{"compound": "freestanding HfO2 membrane with (001) faces and 6 cation layers, derived from the monoclinic P21/c polymorph", "system": "with 1 × (O replaced by 2 Cl) on each face per 26 Å² cell", "method": "r2SCAN+rVV10", "remark": "not checked against measurements; the k-mesh can miss a band edge", "two-surface average ionization energy (IE) [eV]": 8.40, "electron affinity referenced to the mean vacuum level of the two surfaces [eV]": 3.84, "computed band gap (counting any surface states) [eV]": 4.56}
{"compound": "polar o-phase (Pca21) Hf0.5Zr0.5O2 (100) film with 6 layers of metal ions and vacuum on both sides", "system": "polar axis c, Hf and Zr in alternate planes, with 1 H2O taken up on each face per 26 Å² cell", "method": "r2SCAN+rVV10", "remark": "not checked against measurements; sensitive to the arrangement of H; the k-mesh can miss a band edge", "ionisation potential at the positive polar surface [eV]": 6.91, "IP (P⁻ surface) [eV]": 7.11, "EA (positive polar face) [eV]": 2.52, "E_vac − E_CBM at the negative polar face [eV]": 2.72, "computed band gap (counting any surface states) [eV]": 4.39}
{"compound": "freestanding ZrO2 membrane with (001) faces and 5 cation layers, derived from the monoclinic P21/c polymorph", "system": "bare", "method": "one-shot HSE06 on r2SCAN+rVV10 orbitals and geometries", "remark": "not checked against measurements; the k-mesh can miss a band edge", "two-surface average ionization energy (IE) [eV]": 8.09, "electron affinity referenced to the mean vacuum level of the two surfaces [eV]": 2.94, "computed band gap (counting any surface states) [eV]": 5.15}